Computed values

Crystal	Symmetry	Method	Remark	Result
anticotunnite Mg2Si	-	r²SCAN	-	net magnetic moment μ 0.00 μB per atom
calcium magnesium molybdenum oxide Ca2MgMoO6	P2_1/c, monoclinic	r2SCAN, harmonic	-	lowest zone-centre optical mode frequency calculated with r2SCAN (negative if imaginary) 106 cm-1; largest vibrational wavenumber at the Brillouin-zone centre (r2SCAN, LO shift omitted) 801 cm-1; lowest phonon frequency at cell-doubling wave vectors from r2SCAN (negative values denote imaginary modes) 85 cm-1; largest imaginary phonon frequency (r2SCAN, given as negative, 0 if none) 0 cm-1; ω_max (r2SCAN) 802 cm-1; mean vibrational frequency from the r²SCAN functional 358 cm-1
barium platinum hydride Ba2PtH4	Pbcm, orthorhombic	r²SCAN	-	atomic volume 18.4 Å³ per atom
MgAl4As4Te	P21	a search for surface states (r2SCAN)	may differ on a face or cut of like energy	calculated combined extension of occupied and unoccupied surface states into the gap 0.30 eV; calculated extent of occupied surface states into the band gap 0.00 eV; calculated intrusion of empty surface bands into the bulk gap 0.30 eV